First-principles data

According to r²SCAN+rVV10, the reaction C2F3O2* + H2 → CF3COOH + H* at a full inhibitor layer of CF3COOH (bound by CF3COOH + OH* → C2O2F3* + H2O; 0.7 per nm²) on methylated a-SiO2 slab modeling SiOCH, bearing 2.8 Si-CH3 groups and 1.4 OH groups per nm² (1.45 nm² cell) (remark: one patch of a glass that a learned potential made; the slab may have a lower form) has a H-O distance at the transition state (a bond that the reaction forms) of 1.35 Å, a H-Si distance at the transition state (a bond that the reaction forms) of 1.70 Å, a H-H distance at the transition state (a bond that the reaction breaks) of 0.91 Å, a O-Si distance at the transition state (a bond that the reaction breaks) of 1.86 Å, a lower bound on the transition state's imaginary frequency of 695 cm-1 and a zero-point correction to the transition-state energy (relative to the separated reactants) of 0.15 eV.
According to ωB97M(2)//PBE0-D3(BJ), the gas-phase reaction Si(NMe2)3 → Si(NMe2)2 + NMe2 (remark: not checked against measurements) has a bond dissociation enthalpy at 298 K of 189.7 kJ/mol.
According to DFT-r2SCAN, a Ga atom (bonded to 5 O; 2.50 Å from the defect) at interstitial H (charge +1; as a hydroxyl; nearest metals Ga at 2.5 Å, Ga at 2.6 Å, Ga at 2.6 Å, Ga at 3.2 Å and Ga at 3.3 Å) in amorphous Ga2O3 (a-Ga2O3) (remark: not checked against measurements; a learned potential made the glass; without the cell's charged background, about 0.2 eV higher per unit of positive charge; with the core hole its sign may differ) has an initial-state Ga 1s binding-energy shift (relative to its element's mean in the defect-free film) of 0.05 eV and an initial-state Ga 1s binding-energy shift (relative to the same atom without the defect) of 0.16 eV.
At the ωB97X-D3(BJ) level, the exchange reaction AlH(CH3)2(g) + SiH2I2(g) → AlH(CH3)I(g) + SiH2ICH3(g) shows a Al-C distance (reacting bond in the first reactant) of 1.95 Å, a Al-C Mayer bond order (reacting bond in the first reactant) of 1.06, a Hirshfeld charge on the Al in the first reactant of 0.55 e, a Si-I distance (reacting bond in the second reactant) of 2.41 Å, a Si-I Mayer bond order (reacting bond in the second reactant) of 1.18 and a Hirshfeld charge on the Si in the second reactant of 0.24 e.
At the r²SCAN+rVV10 level, Mo(CO)6 adsorbed on a full inhibitor layer of bis(dimethylamino)dimethylsilane (bound by SiMe2(NMe2)2 + H* → SiC4H12N* + C2H7N; 1.8 per nm²), less one molecule per cell, on a-Al2O3 (7.2 OH/nm²) (1.11 nm² cell) (remark: not checked against measurements; one patch of a glass that a learned potential made; the slab has a lower form) shows a molecular adsorption energy (negative if bound) of -0.79 eV.
According to PBEsol + transition-state theory with r²SCAN vibrations, niobium disilicide (P6_222) (0.2 at.% excess Si) (remark: the same calculation in r2SCAN missed its lab check on diffusion in compounds; a lower path may exist) has a Arrhenius activation energy at 300 °C of the net-transport (not tracer) diffusivity of Nb (along c) of 4.23 eV, a log10 of the net-transport (not tracer) diffusivity of Nb in cm²/s at 100 °C (along c) of -61.2, a log10 of the net-transport (not tracer) diffusivity of Nb in cm²/s at 300 °C (along c) of -41.3 and a log10 of the net-transport (not tracer) diffusivity of Nb in cm²/s at 400 °C (along c) of -35.7.
At the ωB97M-V/SMD//B3LYP-D4 level, the breaking of the Si-O bond in a cluster model of SiO2, Si(OSiH3)(OH)2-OSiH3, on reaction with HF in the aqueous phase (no further explicit waters, etchant at 1 mol/L, associative path) (remark: this method missed its lab check; the change with temperature is unreliable) shows a Gibbs energy barrier at 80 °C (largest rise from the reactants or any minimum reached first) of 106.1 kJ/mol and a log10 of the Eyring rate per bond in s⁻¹ (80 °C, 1 mol/L of etchant) of -2.8.
According to harmonic transition-state theory on RPBE//rev-vdW-DF2, Pt(CH2CHCH2)(a) → Pt(CH2CHCH)(a) + H(a) on the Pt(111) facet (remark: the barrier may be too low, as DFT didn't follow the whole path) has a log10 of the forward rate constant in s⁻¹ (200 °C) of 3.7, a log10 of the forward rate constant in s⁻¹ (300 °C) of 5.3, a log10 of the forward rate constant in s⁻¹ (400 °C) of 6.4 and a log10 of the backward rate constant in s⁻¹ (300 °C, per site at unit coverages) of 9.2.
According to r²SCAN+rVV10, the reaction Si-CH3 + HF → Si-F + CH4 of one molecule with one Si-CH3 bond in porous organosilicate glass (SiCOH) with two methyl groups to three Si (modelled as Si27C18O45H54) (at one 1.84 Å bond picked for a low product, with the attacked Si bonded to 3 O and 1 C, and the leaving C to 3 H and 1 Si at angles of 109°, 111° and 113° to the bond, with the molecule beside it, before it reacts) (remark: the glass is a bond-switching model) has a distance from the attacked Si to the leaving C of 1.84 Å, a distance from the attacked Si to the molecule's F of 3.37 Å, a distance from the molecule's F to the transferred H of 0.96 Å and a distance from the leaving C to the transferred H of 3.75 Å.
At the DFT-r2SCAN level, hydrogen at the coincidence-lattice interface of ruthenium (0001) with the nitrogen-terminated (111) face of TiN (one solute atom per 1.01 nm², matched at 16:13 surface cells, rotated by 13.9°, TiN strained by 0.3% and 0.3%) (remark: this method missed its lab check; an idealized interface, with no sites tried inside the TiN) shows a Rice-Wang change in the work of separation per solute atom (negative if embrittling) (solute on the TiN fracture surface) of -1.65 eV and a change in the work of separation per area (solute on the TiN fracture surface) of -0.26 J/m².
According to scalar-relativistic CCSD(T), an isolated pair of neutral P and As atoms (lowest electronic state found, head-on collision, by centre-of-mass energy) (remark: not checked against measurements) has a distance of closest approach (at 1 eV) of 1.585 Å, a distance of closest approach (at 3 eV) of 1.533 Å, a distance of closest approach (at 10 eV) of 1.410 Å, a distance of closest approach (at 30 eV) of 1.223 Å, a distance of closest approach (at 100 eV) of 0.950 Å and a distance of closest approach (at 300 eV) of 0.712 Å.
According to ωB97X-D3(BJ), gaseous BiMe (name: methylbismuth) has a Bi-C distance of 2.243 Å.
At the rev-vdW-DF2 level, Hacac(ads) on Co(0001) (Hacac: acetylacetone (enol)) shows a zero-point energy change on adsorption of -0.02 eV, a net Bader charge on the adsorbate of -0.75 e, a work function change on adsorption (one adsorbate per 0.85 nm²) of -1.00 eV and a highest harmonic wavenumber of the adsorbate of 3333 cm-1.
According to rev-vdW-DF2, SiCl3CH2CHCH2/CoSi(100) with mixed Co/Si termination (remark: an adsorbed state has a lower form, perhaps behind a barrier) has a zero-point energy change on adsorption of 0.03 eV, a net Bader charge on the adsorbate of -0.23 e, a work function change on adsorption (one adsorbate per 1.17 nm²) of -0.46 eV and a highest harmonic wavenumber of the adsorbate of 3079 cm-1.
At the ωB97M-V//ωB97X-D3(BJ) level, the gas-phase dissociative electron attachment e⁻ + IrCp(CO)(CNMe) → IrCp(CO) + CNMe⁻ (as loosely held pieces) (CNMe: methyl isocyanide) (remark: not checked against measurements; a ground state's spin is unsure) shows a thermochemical threshold energy at 0 K of 3.09 eV.
At the scalar-relativistic Hartree-Fock level, the isolated neutral Na–Mn diatomic system (lowest electronic state found, spin-unrestricted) (remark: unlike r2SCAN's) shows a net number of unpaired spins (1.8 Å apart) of 6, a net number of unpaired spins (2 Å apart) of 6, a net number of unpaired spins (2.2 Å apart) of 6 and a net number of unpaired spins (2.4 Å apart) of 6.
At the DFT-r2SCAN level, diffusion of Sc-site B via Sc vacancies in cubic scandium(III) oxide (Ia-3) (path: the lowest for long-range travel, charge -3) (remark: a rival form or path lies close; not checked against measurements) shows a migration barrier at a hydrostatic volume change of -1.5% of 2.716 eV, a migration barrier at a hydrostatic volume change of +1.5% of 2.743 eV, a migration barrier at -2% biaxial strain in the (001) plane in the most favourable orientation of 2.416 eV, a migration barrier at +2% biaxial strain in the (001) plane in the most favourable orientation of 2.485 eV, a migration barrier at -1% strain under uniaxial stress along [110] in the most favourable orientation of 2.690 eV and a migration barrier at +1% strain under uniaxial stress along [110] in the most favourable orientation of 2.705 eV.
At the r²SCAN+rVV10//rev-vdW-DF2 level, the reaction AlH(CH3)2F* + TaF4* → Ta(CH3)F4* + AlH(CH3)F* on the Al-terminated Al3Ta(110) surface (remark: the same calculation in rev-vdW-DF2 missed its lab check) shows an activation barrier from the separately adsorbed reactants of 1.25 eV.
According to RPBE//PBE0-D3(BJ), the gas-phase reaction RuCl3 → RuCl2 + Cl (remark: not checked against measurements; spin-orbit coupling is treated only roughly) has a reaction enthalpy at 298 K of 258.3 kJ/mol.
According to transition-state theory on rev-vdW-DF2//r²SCAN+rVV10, the reaction [C4H10O3P]* + Ru(tmm)(CO)3 → [C4H10O3P]Ru(tmm)(CO)2* + CO (Ru(tmm)(CO)3 = tricarbonyl(trimethylenemethane)ruthenium) at a full inhibitor layer of butylphosphonic acid (bound by BuPO3H2 + OH* → PC4H10O3* + H2O; 3.3 per nm²), less one molecule per cell, on a-HfO2 (6.7 OH/nm²) (1.19 nm² cell, gas at 10 Pa) (remark: not checked against measurements; an unconfirmed saddle; one patch of a glass that a learned potential made; with estimated vibrations) has a Arrhenius activation energy of the reaction from the adsorbed state (250 °C) of 1.93 eV, a log10 of the rate constant of the reaction from the adsorbed state in s⁻¹ (250 °C) of -5.4, a log10 of the reverse rate constant in s⁻¹ (250 °C) of 9.6 and a log10 of the reaction probability per collision (250 °C) of -15.7.
At the ωB97X-D3(BJ) level, the gas-phase silylation Ir(MeCp)(cod) + SiH4 → Ir(SiH3)(cod) + MeCpH (MeCpH: 1-methylcyclopentadiene, cod: 1,5-cyclooctadiene) shows a transition-state entropy at 298 K and 1 bar (relative to the separated reactants, singlet path, step 2 of 2) of -156.2 J/(mol K) and a zero-point contribution to the transition-state enthalpy (relative to the separated reactants, singlet path, step 2 of 2) of 3.2 kJ/mol.
According to ωB97M(2)//PBE0-D3(BJ), the gas-phase reaction CH3OH → CH2OH + H (remark: not checked against measurements) has a reaction enthalpy at 298 K of 401.4 kJ/mol.
At the ωB97M-V//PBE0-D3(BJ) level, the gas-phase reaction TaCl5 → TaCl4 + Cl shows a reaction enthalpy at 298 K of 341.2 kJ/mol.
According to r²SCAN+rVV10, HfO2:Ba (Pca2₁, 3.12% cation-site substitution, 1.56% of O sites vacant for charge balance) ((111) film at -3% biaxial strain, one quasi-random Hf31BaO63 cell, uniform polarization reversal with oxygen crossing the cation planes, through Pbcm) has a volume per cation site (at the transition state) of 31.89 Å³ and a calculated band gap (at the transition state) of 4.18 eV.